Computed values

sulfur(IV) oxide (space group Aea2, No. 41), -2% uniaxial strain along [010] / B1WC / calculated band gap: 4.4 eV
ScWN3 (space group R3c) / DFT (LDA) / mean electron mass: 0.58 electron masses
Al₄Pt₂Ti (space group R3̄m, No. 166), +0.75% biaxial strain in the (11-20) plane / DFT-r2SCAN / net moment: 0.1 μB per atom
CuPt2AgAl4 (space group Cmmm), on the lattice of CuPt2NiAl4 / LAK / density of states within about 0.2 eV of the Fermi level: 0.210 states/eV per atom
CuPt-ordered In2PAs (space group R3m) / DFT-r2SCAN / bulk modulus: 63 GPa
Ni₃CoHf₄Ge₄ (space group I4̄2m, No. 121), +2% biaxial strain in the (001) plane / DFT-PBEsol / density of states within about 0.4 eV of the Fermi level: 0.665 states/eV per atom / energy relative to the unstrained cell: 9.487 meV/atom / mean in-plane stress, positive in tension: 4.910 GPa
Mn₄Pt₃ (space group R3, No. 146), at 20 GPa / DFT-PBEsol (remark: not the ground state; doubtful: the cells may be in different spin or electronic states, so their differences needn't come from the stated change) / lattice constant a: 6.744 Å / lattice constant c: 6.268 Å / density: 16.24 g/cm³ / mean distance to the nearest neighbour: 2.424 Å / shortest distance from Pt to its first shell of neighbours: 2.487 Å / longest distance from Pt to its first shell of neighbours: 2.701 Å
In₂Au₅ (space group Cccm, No. 66) / DFT-r2SCAN / density: 15.01 g/cm³ / mean distance to the nearest neighbour: 2.833 Å / lattice constant a: 6.966 Å / lattice constant b: 12.65 Å / lattice constant c: 6.098 Å / mean distance from the Au site to its first shell of neighbours: 2.958 Å